First-principles data

[r2SCAN+U] NaTlUBr6 [P-31c]: magnetic moment = 0.22 Bohr magnetons per atom
[DFT (r2SCAN)] Sc3Ni8Pt [R3m]: magnetic moment = 0.14 Bohr magnetons per atom